Computed values

interstitial O in amorphous In-Ga oxide (In:Ga = 1:5) (at a site where it rests at charge 0 as a peroxide ion, with O bonded to Ga at 1.97 Å, Ga at 2.01 Å, and O bonded to Ga at 1.92 Å, Ga at 2.02 Å, Fermi level at the conduction band minimum, against ½O2) was studied in HISS (remark: a learned potential made the glass; not checked against measurements, and a related check on crystals missed; a single hole may be bound too weakly; one site in one model), where its formation energy in charge state -1 equals 0.04 eV. interstitial H near the interface of Al2O3 on As-terminated In0.5Ga0.5As(001) (1.3 Å into the In0.5Ga0.5As from interface 2, the lower As-terminated (001) face of In0.5Ga0.5As against Al2O3, bonded to 1 As at charge +1, bonded to 1 As at charge -1, Fermi level at the VBM of In0.5Ga0.5As, against H2 molecules) was studied in DFT-r2SCAN (remark: one site in one model; a charge may be bound only by the small cell; not checked against measurements), where its defect formation energy in charge state 0 equals 0.12 eV. nitrogen substituting for oxygen in amorphous indium gallium zinc oxide (In:Ga:Zn = 5:1:6) (former O site (4 × Zn, originally 1.91, 1.93, 1.94, 1.98 Å), EF at CB edge, vs. 1/2 N₂ and 1/2 O₂) was studied in DD-PBE0 (remark: a learned potential made the glass; not checked against measurements, and a related check on crystals missed; a single hole may be bound too weakly; one site in one model), where its formation energy in charge state 0 equals 5.07 eV. Within r2SCAN+rVV10//rev-vdW-DF2, CH2CCC adsorbed on Sc/Si-terminated ScSi(010) (axes c < a < b) (remark: the same calculation in rev-vdW-DF2 missed its lab check) is found to have a formation energy (reference species: CH₄(g), H₂(g)) of 6.11 eV. Within optB88-vdW//rev-vdW-DF2, HCO/θ-CuAl₂(001) (Al-terminated) (remark: the same calculation in rev-vdW-DF2 missed its lab check) is found to have an E_form (ref. CH₄(g), H₂O(g), H₂(g)) of 0.39 eV. CH3N(CH)CH3 adsorbed on Ir(111) was studied in r2SCAN+rVV10//rev-vdW-DF2 (remark: the same calculation in rev-vdW-DF2 missed its lab check), where its E_form (ref. CH₄(g), NH₃(g), H₂(g)) equals 1.77 eV. self-trapped holes (a peroxide at charge +2) in amorphous In-Ga-Zn oxide (In:Ga:Zn = 4:1:1) (on atoms within a few Å of an O site at the top of the valence band, originally bonded to Zn at 1.91 Å, Zn at 1.91 Å, In at 2.12 Å, Fermi level at the conduction band minimum, against the perfect film) was studied in DFT-HSE06 (remark: a learned potential made the glass; not checked against measurements, and a related check on crystals missed; a single hole may be bound too weakly; one site in one model), where its formation energy in charge state +1 equals 1.57 eV. OSiO adsorbed on Ru(0001) was studied in RPBE//rev-vdW-DF2 (remark: the same calculation in rev-vdW-DF2 missed its lab check), where its E_form (ref. H₂O(g), SiH₄(g), H₂(g)) equals -0.92 eV. an interstitial O₂ molecule in amorphous In-Ga-Zn oxide (In:Ga:Zn = 2:1:2) (next to a cavity, relaxed structure at charge 0: triplet-state O₂, first O not metal-bound, second O bound to Zn at 2.44 Å, EF = EC, O₂ gas reference) was studied in HISS (remark: a learned potential made the glass; not checked against measurements, and a related check on crystals missed; without dispersion; one site in one model), where its formation energy in charge state 0 equals 1.09 eV. Within HISS, amorphous indium gallium oxide (In:Ga = 2:1 in atomic ratio) with interstitial fluorine (site of a threefold-coordinated fluoride anion at charge -1, F–In distances of 2.09, 2.40 and 2.41 Å, Fermi energy at the conduction band edge, with respect to ½F₂) (remark: a learned potential made the glass; not checked against measurements; one site in one model; includes a lasting rearrangement of the glass) is found to have a formation energy in charge state -1 of -4.04 eV. MoCl adsorbed on Mo(110) was studied in r2SCAN+rVV10//rev-vdW-DF2 (remark: the same calculation in rev-vdW-DF2 missed its lab check), where its energy of formation from Mo(s), HCl(g) and H₂(g) equals -0.80 eV. Within rev-vdW-DF2, Ti(N(CH3)2)Cp adsorbed on Si-terminated C54-TiSi2(111) (remark: this method missed its lab check) is found to have an E_form using solid Ti and CH₄, NH₃ and H₂ gases as references of 4.56 eV. Rh(C₂H₄)(acac)(ads) on Rh(111) (acac: acetylacetonate) was studied in RPBE//rev-vdW-DF2 (remark: the same calculation in rev-vdW-DF2 missed its lab check), where its E_form using solid Rh and CH₄, H₂O and H₂ gases as references equals 9.63 eV. Within RPBE//rev-vdW-DF2, adsorbed B2 on Al-terminated Al₃Ti(110) (remark: the same calculation in rev-vdW-DF2 missed its lab check) is found to have a formation energy (reference species: BH₃(g), H₂(g)) of -0.99 eV. V_O defect in the interface region of a-SiO₂ on a-InGaZnO₄ (1.3 Å from interface 1 in a-InGaZnO₄, coordinated by 1 Ga and 2 In, EF at the a-InGaZnO₄ VBM, chemical potential referenced to O₂ molecules) was studied in DFT-HSE06 (remark: one site in one model; not converged with the cell's size; not checked against measurements), where its defect formation energy in charge state 0 equals 3.62 eV. Within r2SCAN+rVV10//rev-vdW-DF2, SiHCl adsorbed on Si-terminated PtSi(011) (axes b < a < c) (remark: the same calculation in rev-vdW-DF2 missed its lab check) is found to have an E_form (ref. SiH₄(g), HCl(g), H₂(g)) of -1.44 eV. Within r2SCAN+rVV10//rev-vdW-DF2, COH(ads) on Cu(111) (remark: the same calculation in rev-vdW-DF2 missed its lab check) is found to have an E_form (ref. CH₄(g), H₂O(g), H₂(g)) of 2.89 eV. Within r2SCAN+rVV10//rev-vdW-DF2, Mo(CO)5 adsorbed on Si-terminated Mo3Si(110) (remark: the same calculation in rev-vdW-DF2 missed its lab check; a bond is so stretched that an adsorbate may be little more than its pieces) is found to have an E_form using solid Mo and CH₄, H₂O and H₂ gases as references of 9.13 eV. interstitial H near the interface of HfO2/SiO2 on Si(001) (1.6 Å into the amorphous SiO2 from interface 1, the upper (001) face of Si against SiO2, bonded to 1 Si at charge +1, bonded to 1 Si at charge -1, Fermi level at the VBM of Si, against H2 molecules) was studied in DFT-HSE06 (remark: one site in one model; probably a metastable form; not checked against measurements), where its defect formation energy in charge state 0 equals 2.42 eV. atomic H adsorbed on Si-terminated CoSi2(111) precovered with 13.5 Si per nm² (1.12 nm² cell) was studied in rev-vdW-DF2 (remark: this method missed its lab check on clean surfaces), where its formation energy referenced to gas-phase H₂ equals -0.39 eV and its shift in adsorption energy vs. the clean surface (positive if weaker) equals -0.04 eV. SiH₃SiHSiH₃ on tetragonal WSi₂(112) with Si termination was studied in r2SCAN+rVV10//rev-vdW-DF2 (remark: the same calculation in rev-vdW-DF2 missed its lab check), where its formation energy (reference species: SiH₄(g), H₂(g)) equals -1.15 eV. CH₂ on tetragonal MoSi₂(112) with Si termination was studied in rev-vdW-DF2 (remark: this method missed its lab check), where its formation energy (reference species: CH₄(g), H₂(g)) equals 0.59 eV. fluorine substituting for oxygen in amorphous indium gallium zinc oxide (In:Ga:Zn = 1:4:1) (relative to half a molecule each of F₂ and O₂, electron chemical potential at the CBM, O site with original nearest neighbours Ga at 1.81, 1.91 Å and In at 2.12 Å) was studied in DD-PBE0 (remark: a learned potential made the glass; not checked against measurements; one site in one model), where its formation energy in charge state +1 equals -0.46 eV and its formation energy in charge state -1 equals 0.34 eV. adsorbed CH₂C(C)N on Al-terminated Al₃Ta(110) was studied in optB88-vdW//rev-vdW-DF2 (remark: the same calculation in rev-vdW-DF2 missed its lab check), where its E_form (ref. CH₄(g), NH₃(g), H₂(g)) equals 3.59 eV. CN adsorbed on Al-terminated RuAl(100) was studied in optB88-vdW//rev-vdW-DF2 (remark: the same calculation in rev-vdW-DF2 missed its lab check), where its E_form (ref. CH₄(g), NH₃(g), H₂(g)) equals 1.82 eV. the F dopant at the O site of amorphous Ga-Zn-O with cation ratio Ga:Zn = 1:2 (O site originally coordinated by Ga (1.82 Å) and two Zn (1.92, 1.99 Å), EF at the CBM, referenced to ½F₂ and ½O₂) was studied in DD-PBE0 (remark: a learned potential made the glass; not checked against measurements; one site in one model; includes a lasting rearrangement of the glass), where its formation energy in charge state -1 equals 0.25 eV. the chlorine-on-oxygen substitutional defect in InGaZnO₄ (amorphous, low density, 4.75 g/cm³) (O site originally coordinated by Ga (1.80 Å) and two Zn (1.91, 2.10 Å), EF at the CBM, referenced to ½Cl₂ and ½O₂) was studied in DFT-r2SCAN (remark: a learned potential made the glass; not checked against measurements; one site in one model; in a larger cell the conduction band may take its electrons), where its formation energy in charge state -1 equals 2.07 eV. O interstitial in amorphous In-Ga-Zn-O (In:Ga:Zn = 1:3:2) (at a site where it rests at charge 0 as a peroxide ion, with O bonded to Ga at 1.87 Å, Zn at 2.13 Å, In at 2.46 Å, and O bonded to In at 2.18 Å, In at 2.26 Å, Fermi level at the conduction band minimum, against ½O2) was studied in DFT-r2SCAN (remark: a learned potential made the glass; not checked against measurements, and a related check on crystals missed; one site in one model), where its formation energy in charge state 0 equals 0.61 eV and its formation energy in charge state -2 equals -1.31 eV. Within optB88-vdW//rev-vdW-DF2, MoO₂(NH₂) adsorbed on the Mo/N-terminated (001) surface of β-Mo₂N (remark: the same calculation in rev-vdW-DF2 missed its lab check) is found to have an E_form using solid Mo and NH₃, H₂O and H₂ gases as references of -3.37 eV. WHBr adsorbed on W(110) was studied in r2SCAN+rVV10//rev-vdW-DF2 (remark: the same calculation in rev-vdW-DF2 missed its lab check), where its formation energy relative to W(s) and HBr(g) equals -1.85 eV. SiH₃SiH₂ on the Si-terminated (101̄2) surface of TaSi₂ precovered with 9.2 Cl/nm² (lateral cell area: 1.53 nm²) was studied in rev-vdW-DF2 (remark: this method missed its lab check on clean surfaces; the surface itself rearranges; the layer rearranges into a higher form than its reference, and a lower one may exist; may include a further rebuilding of the surface; the layer is metastable), where its formation energy (reference species: SiH₄(g), H₂(g)) equals 0.61 eV and its shift in adsorption energy vs. the clean surface (positive if weaker) equals 2.01 eV. Within DFT-HSE06, fluorine substituting for oxygen in amorphous indium gallium zinc oxide (In:Ga:Zn = 1:1:2) (averaged across sites, EF at the CBM, relative to half the F₂ and half the O₂ energies) (remark: a learned potential made the glass; not checked against measurements; some of its traps are shallow in r2SCAN, and may ionise in a larger cell) is found to have a formation energy in charge state -1 of 0.46 eV.